First-principles data

Crystal  Symmetry  System  Method  M_tot per cell [μB]  Largest single-site spin moment (m_max) [μB]
BiLiO3  R-3c, no. 167  N_O center, 16.7% N substitution  LAK  1  0.752